First-principles data

Q: What does r²SCAN on HSE06 geometries give for Cl at a substitutional site in cubic diamond (C) (charge 0, spin 3/2, about C2v symmetry, nucleus: Cl with 4 C at 1.72 to 2.05 Å, part of the defect, 2.05 Å from the atom with the most spin) (remark: the ground state is unsure; the isotropic part lacks core polarization; in a test radical the isotropic part was over 25% off the all-electron value)?
A: The isotropic hyperfine parameter A_iso of chlorine-35 is 360 MHz and the anisotropic ³⁵Cl hyperfine parameter b (A∥ = a + 2b) is -15.7 MHz.

Q: What does ωB97M-V/C-PCM//B3LYP-D4 with no outer waters give for Cl⁻ coordination to aqueous [WCl5(H2O)] forming [WCl6]⁻ with loss of H2O (remark: the same calculation in ωB97M-V/SMD missed its lab check; a structure keeps a stray imaginary mode)?
A: The log K for binding at 25 °C is 8.2.

Task: estimate the B2GP-PLYP-D3(BJ)//ωB97X-D3(BJ) result for Cl⁻ formation from gaseous CF2ClI by electron-induced ion-pair dissociation, leaving CF2I⁺ (remark: not checked against measurements).
Answer: minimum energy thermochemically required for the reaction at 0 K 7.84 eV

Q: What does r²SCAN+rVV10 give for one Ag atom on free-standing monolayer 1H-MoSe2 with O in place of one Se of the upper face (where it lands from below)?
A: The Bader charge of Ag is 0.19 e, the Hirshfeld magnetic moment of Ag is 0.44 μB, the net spin magnetization is 1 μB and the shortest Ag–Se distance d_min is 2.80 Å.

Q: What does scalar-relativistic MP2 give for a homonuclear pair of neutral silicon atoms in isolation (most stable electronic state found, E = 0 for the dissociated atoms) (remark: not checked against measurements)?
A: The interatomic potential at 0.9 Å is 75.52 eV, the interatomic potential at 1 Å is 50.87 eV, the interatomic potential at 1.1 Å is 34.51 eV, the interatomic potential at 1.2 Å is 23.00 eV, the interatomic potential at 1.3 Å is 14.65 eV and the interatomic potential at 1.4 Å is 8.585 eV.

Task: estimate the r²SCAN on PBEsol geometries result for a random distribution of interstitial hydrogen in CoSi2 (Fm-3m) (defect-to-lattice-site ratio 2.9:100).
Answer: density of states at the Fermi level 0.28 states/(eV atom)

Task: estimate the ωB97M-V//ωB97X-D3(BJ) result for I⁺ fragment ion production via e⁻ + CF2I → CF2 + I⁺ + 2e⁻ in the gas phase (remark: not checked against measurements).
Answer: minimum energy thermochemically required for the reaction at 0 K 10.95 eV

Task: estimate the ωB97M-V//ωB97X-D3(BJ) result for the reactant complex of the gas-phase reaction HfCpCl3 + Si(NH2)4 → Hf(NHSi(NH2)3)CpCl2 + HCl (singlet; second reactant: a molecular model of an amino group; surface modeled: silicon nitride) (remark: not checked against measurements).
Answer: ΔH(298 K) relative to separated reactants -130.7 kJ mol⁻¹

Q: What does LAK ΔSCF on r²SCAN geometries give for a Ga atom (neighbours O at 1.81, 1.82, 1.84 and 1.86 Å; nearest metal In at 3.10 Å) in a-InGaZnO4 at a low density of 5.24 g/cm³ (pristine structure from quench run 8) (remark: not checked against measurements; a learned potential made the glass)?
A: The EB(Ga 2p) − ⟨EB(Ga 2p, defect-free film)⟩ is -0.14 eV.

Q: What does PBE0-D3(BJ)//ωB97X-D3(BJ) give for the gas-phase dissociative ionization e⁻ + CuCl(N2) → Cu(N2)⁺ + Cl + 2 e⁻ (remark: not checked against measurements)?
A: The minimum energy thermochemically required for the reaction at 0 K is 11.60 eV.

Q: What does rev-vdW-DF2//r²SCAN+rVV10 give for the reaction 1/2 F2(g) → F(surface) on Ru(0001)-(2×2)-O (0.25 ML, hcp sites) after adsorption of 4.0 F/nm² (1.01 nm² surface cell) (remark: r2SCAN+rVV10 missed its lab check)?
A: The coverage-averaged reaction energy, 0 → this coverage is -2.97 eV.

Task: estimate the r²SCAN+rVV10 result for the reaction Mo(PhEt)2 → C16H19Mo* + H* (by C-H scission; Mo(PhEt)2 = bis(ethylbenzene)molybdenum) at a full inhibitor layer of aniline (bound by aniline → C6H6N* + ½ H2; 2.6 per nm²), less one molecule per cell, on bare Mo(110) (1.54 nm² cell) (remark: a spectator ligand has slipped on or left its metal).
Answer: dTS(C–H), reacting atoms 1.32 Å, dTS(H–Mo), reacting atoms 1.85 Å and dTS(C–Mo), reacting atoms 2.29 Å

Task: estimate the rev-vdW-DF2//r²SCAN+rVV10 result for the ligand transfer F* + Hacac → acac* + HF, which hands acac to a top Hf atom (originally bonded to 5 F and 3 O) on fluorinated m-HfO2(-111) with 18.3 F/nm² (1.31 nm² surface cell) (remark: not checked against measurements; the starting site has a lower form; the surface is metastable, as it has a lower form).
Answer: pre-reaction adsorption energy, negative for a bound state -1.15 eV and energy change of reaction, separated reactants to products after desorption -0.31 eV

Task: estimate the r²SCAN+rVV10//rev-vdW-DF2 result for CCHCHCO adsorbed on Rh(111) (remark: the same calculation in rev-vdW-DF2 missed its lab check; the slab's lower magnetic state isn't used).
Answer: reaction energy to form it from the gases CH4, H2O and H2 4.57 eV

Task: estimate the HSE06 result for Cr-doped monoclinic HfO2 (P21/c) with Cr on 18.8% of cation sites and charge-compensating vacancies on 4.69% of O sites (0 GPa, Hf26Cr6O61 quasirandom supercell, single configuration) (remark: not checked against measurements).
Answer: direction-averaged optical permittivity 4.29

Task: estimate the r2SCAN result for H incorporated on the O sublattice in α-quartz SiO2.
Answer: shortest H–Si separation, defect charge 0 1.52 Å, H off-site displacement, q = 0 0.24 Å, shortest H–Si separation, defect charge -1 1.53 Å and H off-site displacement, q = -1 1.44 Å